Simulation summary

* bixbyite dysprosia, Na dopant on a Dy site, 8a site, CN = 6 (O), d_avg = 2.28 Å: HSE06 distance from the Na atom to its nearest neighbour, O (charge +2) 2.17 Å, displacement of the Na atom from the lattice site (charge +2) 0.60 Å, distance from the Na atom to its nearest neighbour, O (charge 0) 2.18 Å, displacement of the Na atom from the lattice site (charge 0) 0.36 Å, distance from the Na atom to its nearest neighbour, O (charge -1) 2.35 Å, displacement of the Na atom from the lattice site (charge -1) 0.12 Å
* Aurivillius-phase SrBi2Ta2O9 in Cmc21, Na on Bi's site: DD-RSH-CAM (remark: this charge state isn't settled) distance from the Na atom to its nearest neighbour, O (charge +3) 2.23 Å, displacement of the Na atom from the lattice site (charge +3) 1.09 Å, distance from the Na atom to its nearest neighbour, O (charge +1) 2.26 Å, displacement of the Na atom from the lattice site (charge +1) 0.80 Å, distance from the Na atom to its nearest neighbour, O (charge -2) 2.32 Å, displacement of the Na atom from the lattice site (charge -2) 0.05 Å